* BH₃ adsorbate on the clean (0001) surface of cobalt, molecular adsorbate, areal density 1.19 nm⁻²: r²SCAN+rVV10 min. d(B–Co), adsorbate B to surface Co 2.06 Å, min. d(H–Co), adsorbate H to surface Co 1.80 Å, largest change in B-H bond length on adsorption 0.074 Å
* B2 on the mixed aluminum/cobalt-terminated CoAl (110) surface: rev-vdW-DF2 (remark: the surface itself rearranges) minimum bond length from adsorbed-species boron to surface cobalt 1.88 Å, minimum bond length from adsorbed-species boron to surface aluminum 2.08 Å, length of the B–B bond in the adsorbed state 1.72 Å
* BCl₃ on unpassivated CoSi₂(111), Si-Co-Si trilayer-terminated, molecular adsorbate, areal density 0.91 nm⁻²: rev-vdW-DF2 (remark: at best metastable, as a reacted form is lower in r2SCAN+rVV10) min. d(B–Co), adsorbate B to surface Co 2.05 Å